Computed values

crystal & space group & system & functional & computed E$_g$ (Li-filled) [eV] \\
\hline
PbGa4O7 & Pmn21 & - & r2SCAN & 1.76 \\
NiAsO3 & P-31m & element: Li & r2SCAN+U & 3.15 \\